Computed values

r2SCAN meta-GGA gives N2 O12 Ra3 Si6 in P-3 a formation energy per atom of -2.9 eV atom⁻¹.

r2SCAN meta-GGA predicts that Hf1 In1 Pd1 Pt1 in F-43m has a formation energy per atom of -0.9 eV atom⁻¹.

r2SCAN meta-GGA predicts that In2 S4 Zn1 in I-42m has a formation energy per atom of -0.8 eV atom⁻¹.

r2SCAN meta-GGA gives Ga1 Pd1 Sr1 Zn2 in Imm2 a formation energy per atom of -0.5 eV atom⁻¹.

r2SCAN meta-GGA gives La2Pd3SnGe4 in P-4m2 a formation energy per atom of -0.8 eV atom⁻¹.

r2SCAN+rVV10 gives Th2OsI2 in R-3m a formation energy per atom of -1.0 eV atom⁻¹.

r2SCAN meta-GGA gives LiErGe in P-62m a formation energy per atom of -0.8 eV atom⁻¹.

r2SCAN+rVV10 gives Ti3Sn5S12 in Pm a formation energy per atom of -1.0 eV atom⁻¹.